According to r2SCAN on HSE06 geometries, the ($\mathrm{V_{Si}}$ + $\mathrm{H_{i}}$) complex in 4H-silicon carbide (4H polytype, charge 0, spin 3/2, on the hexagonal site of Si, about C3v symmetry, nucleus: C with 3 Si at 1.84 to 1.85 Å, with the most spin, mean of 3 alike) (remark: a state with opposed spins is lower; not HSE06's ground state; in a test radical the isotropic part was over 25% off the all-electron value) has an isotropic ¹³C hyperfine coupling constant of 50.5 MHz and an anisotropic ¹³C HFC A$_{aniso}$ (A∥ = A$_{iso}$ + 2A_aniso) of 21.7 MHz.

At the harmonic transition-state theory on RPBE//rev-vdW-DF2 level, the reaction CH3CH2CHC* → CH3CHCHC* + H* on Si-terminated tetragonal WSi2(112) shows a log10 k$_{fwd}$ (s⁻¹) at 200 °C of 10.6, a log10 k$_{fwd}$ (s⁻¹) at 300 °C of 11.1, a log10 k$_{fwd}$ (s⁻¹) at 400 °C of 11.4 and a log10 of the reverse reaction rate per site in s⁻¹ at unit coverages and 300 °C of 4.6.

According to RPBE, F at the Σ5 (210)[001] symmetric tilt grain boundary in fcc Cu (one solute atom per 0.86 nm²) (remark: only its sign in r2SCAN was checked against measurements) has a change in ideal work of separation per segregant atom, Rice-Wang thermodynamic model, segregant remaining at its as-fractured site (negative if embrittling) of -1.42 eV.

At the rev-vdW-DF2 level, Mo(CH3C(O)CC(CH3)O)(acac)2 adsorbed on Mo(110) (acac: acetylacetonate) (remark: this method missed its lab check; some starts fell apart, so it may be short-lived) shows a formation energy w.r.t. Mo(s) + CH$_{4}$(g) + H$_{2}$O(g) + H$_{2}$(g) of 9.11 eV.

At the scalar-relativistic r2SCAN level, a two-atom system of uncharged Al and Ni in free space (lowest electronic state found) shows a highest occupied molecular orbital energy at a separation of 1.1 Å of -3.73 eV, a highest occupied molecular orbital energy at a separation of 1.2 Å of -3.81 eV, a highest occupied molecular orbital energy at a separation of 1.3 Å of -3.93 eV, a highest occupied molecular orbital energy at a separation of 1.4 Å of -4.06 eV, a highest occupied molecular orbital energy at a separation of 1.5 Å of -4.17 eV and a highest occupied molecular orbital energy at a separation of 1.6 Å of -4.26 eV.

According to RPBE//rev-vdW-DF2, the reaction CH$_{2}$CHCCH$_{2}$* + O* → CH$_{2}$CCHCH* + OH* on the Rh(111) surface (remark: not checked against measurements) has an energy change of the surface reaction, each species adsorbed on its own of 0.34 eV.

At the HSE06-D3(BJ)//r2SCAN+rVV10 level, the reaction O-H* + MoCl5 → O-MoCl4* + HCl at a full inhibitor layer of aniline (bound by aniline + OH* → C6H6N* + H2O; 4.2 per nm²) on a-HfO$_{2}$ (6.7 OH/nm²) (1.19 nm² cell) (remark: not checked against measurements; one patch of a glass that a learned potential made; the adsorbed precursor is ionized, so this holds only at about one per cell) shows an activation barrier relative to the adsorbed state of 2.34 eV.

According to HISS, the O-site F dopant in amorphous InGaZnO (In/Ga/Zn = 2/1/2) (at an O site originally bonded to Ga at 1.80 Å, Zn at 1.96 Å, In at 2.10 Å) (remark: a learned potential made the glass; not checked against measurements; one site in one model) has an O-vacancy filling reaction energy vs. ½F$_{2}$ (q$_{empty}$ = 0, q$_{filled}$ = +1, E$_{F}$ at CBM, favorable below zero) of -3.82 eV and an O-vacancy filling reaction energy vs. ½F$_{2}$ (q$_{empty}$ = +2, q$_{filled}$ = +1, E$_{F}$ at CBM, favorable below zero) of -5.18 eV.

According to LAK on r2SCAN geometries, an In atom (bonded to 5 O and 1 H; to 6 O without the defect; 2.08 Å from the defect) at an O vacancy holding two H (charge 0; as two H on metals; the missing O was bonded to 3 In and 1 Zn; nearest metals In at 2.1 Å, Zn at 2.1 Å, In at 2.2 Å, In at 2.6 Å and Zn at 2.9 Å) in amorphous In-Zn oxide (In:Zn = 1:3) (remark: such values missed their lab check, which had only other elements; a learned potential made the glass) has a ¹¹⁵In C_Q of 207 MHz.

At the PBEsol on rescaled r2SCAN geometries level, a free-standing 1.76 nm thick (11-20) film of TaN (P-6m2) (12 atomic layers) shows a max. site magnetic moment of 0.25 μ_B, a lowest signed atom-resolved magnetic moment (positive along the largest moment) of 0.00 μ_B and a net total of the atom-resolved magnetic moments (24-atom cell) of 0.64 μ_B.

At the r2SCAN with a full core hole level, an O atom (neighbours Ga at 1.87 Å (which has 4 O), Ga at 1.89 Å (4 O), Ga at 1.90 Å (5 O); 2.65 Å from the defect) at an O vacancy (charge 0; the missing O was bonded to 3 Ga; nearest metals Ga at 1.5 Å, Ga at 1.6 Å, Ga at 2.5 Å, Ga at 3.3 Å and Ga at 3.3 Å) in amorphous-phase Ga$_{2}$O$_{3}$ (1 eV broadening, energy scale calibrated to ZnO's measured peak) (remark: such values missed their lab check; a learned potential made the glass) shows an oxygen K-edge photoabsorption onset (defined by σ reaching 0.25 Mb) of 532.90 eV, an absorption-weighted mean photon energy ⟨E⟩ at the O K edge from 528 to 548 eV of 538.79 eV, an O K-edge XANES peak energy (peak 1 of 4) of 534.6 eV, an E$_{peak}$ (O K-edge XAS, 2nd of 4 peaks) of 539.4 eV, an O K-edge photoabsorption peak location (no. 3 of 4) of 541.8 eV and a photon energy of the 4th of 4 absorption maxima at the oxygen K edge of 546.2 eV.

At the r2SCAN+rVV10 level, a rutile TiO$_{2}$/GeO$_{2}$ (110) superlattice (3 and 1 cation planes in turn, stress-free, space group Pmmm) (remark: not checked against measurements) shows a Ge-site ECoN of 6, a maximum Ge displacement from the ideal position of 0.00 Å and a maximum O displacement from the ideal position of 0.06 Å.

At the r2SCAN+rVV10 + harmonic transition-state theory on rescaled rev-vdW-DF2 geometries and vibrations level, O migration toward the Ni/Si-terminated (111) face of NiSi from just beneath it (axes b < a < c, 1.3 O atoms/nm², from its most stable site up to 2.15 Å deep to that on the surface) (remark: not checked against measurements; a host atom moved far off its site; metastable, as a structure with a displaced host atom lies over 1 eV lower; rough, as the saddle is mainly a motion of other atoms; the saddle leads to a state with a displaced host atom) shows a base-10 logarithm of the rate constant in s⁻¹ at 200 °C of 10.9, a base-10 logarithm of the rate constant in s⁻¹ at 300 °C of 11.3 and a base-10 logarithm of the rate constant in s⁻¹ at 400 °C of 11.6.

At the HSE06 on r2SCAN+rVV10 geometries level, Al$_{0.75}$Sc$_{0.25}$N (wurtzite), Gd content 4.17% of cation sites (stress-free, one quasi-random Al34Sc12Gd2N48 cell, uniform polarization reversal through the layered hexagonal structure) (remark: not checked against measurements) shows a polarization switching barrier of 139.1 meV per formula unit.

According to PBEsol ΔSCF on r2SCAN+rVV10 geometries, a surface Ru atom (bonded to 6 Al and 4 Ru, and to C and Ga of the adsorbate; 0.2 Å above the adsorbate-free surface's top heavy atom; one of 2 alike) beside intact adsorbed GaMe3 on clean RuAl(110) surface (coverage 1.00 per nm²) (remark: its lab check passed, but had no case like this; its calibration, in a metal, may not carry over; at best metastable, as a reacted form is lower) has a Ru 3d5/2 BE (vs. E$_{F}$, one-point calibration to experiment) of 278.81 eV.

According to PBEsol on HSE06 geometries, the point defect $\mathrm{Fe_{Si}}$ in quartz (silica) (P3$_{2}$21) (charge -1, spin 5/2, about C2 symmetry, nucleus: Fe with 4 O at 1.83 to 1.84 Å, part of the defect and with the most spin) has a spin-up minus spin-down electron count in the atom's Voronoi cell of 4.009 electrons.

At the PBEsol on HSE06 geometries level, the ($\mathrm{V_{O}}$ + $\mathrm{V_{Sn}}$) complex in rutile tin dioxide (charge -1, spin 1/2, about C1 symmetry, nucleus: O with 2 Sn at 2.07 to 2.09 Å, with the most spin) shows an isotropic part of the ¹⁷O hyperfine tensor of -22.7 MHz, an anisotropic ¹⁷O hyperfine coupling constant b (A∥ = a + 2b) of -97.1 MHz, a ¹⁷O quadrupole coupling constant of -8.61 MHz and a spin-up minus spin-down electron count in the atom's Voronoi cell of 0.673 electrons.

According to PBEsol, Ge-substituted Pca2₁ ZrO$_{2}$, 6.25% of cation sites (clamped to the polar phase's (001) plane at +2% biaxial strain, in its own lowest orientation, one quasi-random Zr30Ge2O64 cell) (remark: not checked against measurements) has a shortest cell edge in the pseudocubic setting of 4.975 Å, an intermediate axis length of the pseudocubic unit cell of 5.133 Å and a longest pseudocubic lattice parameter of 5.385 Å.

According to HSE06 ΔSCF on r2SCAN+rVV10 geometries, a C atom (bonded to 3 H and In; one of 3 alike) of intact adsorbed InMe3 on Si(100)-(2×1) with one OH and one H coadsorbed on each dimer in a non-alternating arrangement along the row (coverage 0.85 per nm²) (remark: not checked against measurements) has a C 1s CLS (ref.: C bonded to 3 H and In in InMe3 gas) of -1.84 eV.

At the transition-state theory with Eckart tunneling on ωB97M-V//ωB97X-D3(BJ) level, the gas-phase reaction Hf(CH3O)3Cp + cyclo[OSiH2OSiH2OSiH2] → Hf(OSiH2OSiH2OSiH2OCH3)(CH3O)2Cp (second reactant: a molecular model of a siloxane ring of three Si; surface modeled: silica) (remark: not checked against measurements; overstated, as the saddle lies below the reactants) shows a log₁₀ of the second-order rate constant (cm³ molecule⁻¹ s⁻¹) in the infinite-pressure limit at 100 °C of -12.3, a log₁₀ of the second-order rate constant (cm³ molecule⁻¹ s⁻¹) in the infinite-pressure limit at 200 °C of -13.3, a log₁₀ of the second-order rate constant (cm³ molecule⁻¹ s⁻¹) in the infinite-pressure limit at 300 °C of -13.9 and a log₁₀ of the second-order rate constant (cm³ molecule⁻¹ s⁻¹) in the infinite-pressure limit at 400 °C of -14.2.

According to HSE06, the point defect $\mathrm{Ba_{Ga}}$ in indium gallium zinc oxide (R3m) (with the pure elements as reservoirs) (remark: not checked against measurements) has a formation energy with the Fermi level at midgap of 3.04 eV, an equilibrium charge state for a mid-gap Fermi level of -1 e, an E$_{f}$(q = 0, E$_{F}$ = E$_{VBM}$) of 3.33 eV and an E$_{f}$(q = -1, E$_{F}$ = E$_{VBM}$) of 4.56 eV.

At the ωB97M-V//ωB97X-D3(BJ) level, gaseous ScCl2(OiPr) (name: dichloro(isopropoxo)scandium) shows a Sc-centred 3d character of the orbital holding the additional electron in the structurally relaxed anion of 56 %, a Sc-centred 4s character of the orbital holding the additional electron in the structurally relaxed anion of 29 %, a portion of the geometry-optimised anion's extra-electron orbital falling outside the shells occupied in the free atoms of 15 % and an rms radius of the added electron's orbital at the anion equilibrium geometry of 1.7 Å.

According to transition-state theory on r2SCAN+rVV10 (no better than guessing on published processes), the initial uptake of tricarbonyl(1,3-cyclohexadiene)ruthenium with no inhibitor on clean Ru(0001) vs. amorphous Al$_{2}$O$_{3}$ with 7.2 OH/nm² (precursor at 10 Pa) (remark: this method missed its lab check on sticking probabilities; first steps on ideal surfaces, not a film's selectivity; one patch of a glass that a learned potential made; the slab has a lower form; this approach missed its lab check on selectivity; uptake on Ru(0001) may be too high) has a log10 of the Ru(0001)/Al$_{2}$O$_{3}$ uptake rate ratio at 150 °C of 12.7, a log10 of the Ru(0001)/Al$_{2}$O$_{3}$ uptake rate ratio at 250 °C of 11.2 and a log10 of the Ru(0001)/Al$_{2}$O$_{3}$ uptake rate ratio at 350 °C of 10.2.

At the PW6B95-D3(BJ)//ωB97X-D3(BJ) level, the gas-phase formation of Co(C$_{2}$H$_{5}$)(CO)$_{3}$ and Zn(CH$_{2}$CHCH$_{2}$)(C$_{2}$H$_{5}$) from Co(CH$_{2}$CHCH$_{2}$)(CO)$_{3}$ and Zn(C$_{2}$H$_{5}$)$_{2}$ via ligand exchange (remark: not checked against measurements) shows an enthalpy of reaction at 298 K of 77.3 kJ/mol.